| Formula | Case | Functional | Remark | Result |
|---|---|---|---|---|
| amorphous Si3N4 with 4.3 × 10¹⁴ F/cm² and 4.3 × 10¹⁴ NH/cm² | etch step (*N)SiF3 + CHF3(g) → *N(CHF2) + SiF4(g) (CHF3 breaking the last Si-N back bond; once the site has reacted with 2 HF), reacting Si initially has nearest neighbors F at 1.57, 1.58 and 1.58 Å and N at 1.67 Å and loses its bond to the one at 1.67 Å, 1.16 nm² cell | r2SCAN+rVV10 | not checked against measurements; its edge-sharing tetrahedra may be unusually reactive; one patch of a glass that a learned potential made; one site of one small amorphous model; the surface is metastable, as it has a lower form | reaction energy (from the separated reactants to the separated products) -0.59 eV; reaction energy (from the separated reactants to the adsorbed products, before desorption) -0.98 eV; desorption energy of the gaseous product 0.39 eV |
| the product complex of the gas-phase ligand exchange Sc(MeCp)3 + Al(CH3)3 → Sc(MeCp)2(CH3) + Al(MeCp)(CH3)2 | singlet | PW6B95-D3(BJ)//ωB97X-D3(BJ) | not checked against measurements | enthalpy at 298 K relative to the separated reactants -64.7 kJ/mol |
| the reaction Ni(C2H5)Cl* → NiCl* + C2H5* on Al-terminated Ni2Al3(10-11) | - | harmonic transition-state theory on r2SCAN+rVV10//rev-vdW-DF2 | the same calculation in rev-vdW-DF2 missed its lab check on barriers | log10 of the forward rate constant in s⁻¹ (200 °C) 6.3; log10 of the forward rate constant in s⁻¹ (300 °C) 7.4; log10 of the forward rate constant in s⁻¹ (400 °C) 8.1; log10 of the backward rate constant in s⁻¹ (300 °C, per site at unit coverages) 4.8 |
| SiH3Cl* → SiH3* + Cl*, Co/Si-terminated CoSi(100), 1.3 iPr-amd nm⁻² precoverage | 1.56 nm² cell, iPr-amd: N,N'-diisopropylacetamidinate | optB88-vdW//rev-vdW-DF2 | not checked against measurements; it may split as it lands | reaction energy (each species adsorbed separately) -0.12 eV |
| three-coordinated Ge defect (2 × Ge, 1 × O neighbors) near the interface of Ge(001) with GeO2 | 0.9 Å into the Ge from interface 1, total charge 0, reaction: Ge-F + H2O → Ge-OH + HF | r2SCAN meta-GGA | one path at one site in one model; not checked against measurements | energy of the initial state relative to the neutral passivated site alone and H2O in the gas -0.20 eV; energy of the transition state relative to the neutral passivated site alone and H2O in the gas 0.60 eV; energy of the final state relative to the neutral passivated site alone and H2O in the gas -0.13 eV |
| the reaction HCOOH* → CHOH* + O* on Rh(211) precovered with 1.7 (Cp) per nm² | 1.78 nm² cell | harmonic transition-state theory on optB88-vdW//rev-vdW-DF2 | the same calculation in rev-vdW-DF2 missed its lab check on clean surfaces' barriers; the barrier may be too high, as the path starts above the reactants' lowest state; the search may have missed a lower arrangement of the layer | log10 of the forward rate constant in s⁻¹ (200 °C) 0.0; log10 of the forward rate constant in s⁻¹ (300 °C) 2.1; log10 of the forward rate constant in s⁻¹ (400 °C) 3.6; log10 of the backward rate constant in s⁻¹ (300 °C, per site at unit coverages) 0.2 |
| gaseous InCl3(CO) | name: carbonyltrichloroindium | ωB97M-V//ωB97X-D3(BJ) | - | In 5s share of the extra electron's orbital in the fragmented anion 40 %; Cl 3p share of the extra electron's orbital in the fragmented anion 32 %; In 5p share of the extra electron's orbital in the fragmented anion 19 %; share of the extra electron's orbital in the fragmented anion that lies outside the free atoms' occupied shells 7 %; root-mean-square radius of the extra electron's orbital in the fragmented anion 2.1 Å |
| c-boron monoarsenide | Br on the As site | HSE06 hybrid DFT | - | zero phonon line (hole capture at charge 0) 1.10 eV; relaxation energy (hole capture at charge 0) 0.14 eV; mean phonon energy (hole capture at charge 0) 47 meV; lower bound on the Huang Rhys factor (hole capture at charge 0) 2.9; classical barrier to nonradiative capture (hole capture at charge 0) 1.69 eV; emission peak if radiative (hole capture at charge 0) 0.96 eV |
| Zr diffusion along the Σ3(111)[1-10] symmetric tilt GB in fcc Cu | - | GGA-PBEsol | the same calculation in r2SCAN missed its lab check | activation energy including any defect formation (along [1-10]) 1.62 eV; activation energy including any defect formation (along [11-2]) 1.62 eV; activation energy in the easiest direction minus the bulk's -0.05 eV; activation energy in the easiest direction minus the bulk's, plus the segregation energy 0.00 eV |
| a-In–Ga–Zn–O with cation ratio In:Ga:Zn = 2:1:3 | Zn atom (with a share of the trapped electrons; neighbours O at 1.98, 2.02 and 2.11 Å; nearest metal In at 2.62 Å; 1.27 Å from the defect) at an O vacancy (charge 0; the missing O was bonded to 2 In and 1 Zn; nearest metals Zn at 1.3 Å, In at 2.1 Å, In at 2.2 Å, Ga at 2.9 Å and Ga at 3.0 Å) | LAK ΔSCF on r2SCAN geometries | not checked against measurements; a learned potential made the glass | core-level Zn 2p binding-energy shift (relative to its element's mean in the defect-free film) 0.08 eV |
| Si(OEt)4 adsorbed on hydroxylated β-Ga2O3(010), with 5.8 terminal OH and 5.8 bridging OH per nm² | intact molecule, surface coverage 0.73 nm^-2 | r2SCAN+rVV10 | - | deformation energy of the surface 0.23 eV; deformation energy of the adsorbate 0.37 eV; interaction energy of the deformed adsorbate and surface -1.78 eV; nonlocal dispersion term of the adsorption energy -0.77 eV |
| amorphous In-Ga-Zn oxide (In:Ga:Zn = 10:1:1) | O atom (neighbours Ga at 1.82 Å (which has 4 O), In at 2.08 Å (4 O), In at 2.17 Å (5 O); 2.42 Å from the defect) at an O vacancy (charge +2; the missing O was bonded to 3 In and 1 Ga; nearest metals Ga at 2.2 Å, In at 2.3 Å, In at 2.8 Å and Ga at 3.9 Å), 1 eV broadening, energy scale calibrated to ZnO's measured peak | r2SCAN with half a core hole | not checked against measurements; a learned potential made the glass; includes a lasting rearrangement of the glass | peak cross-section of the O K-edge absorption (1st of 2 peaks) 1.05 Mb; peak cross-section of the O K-edge absorption (2nd of 2 peaks) 1.07 Mb |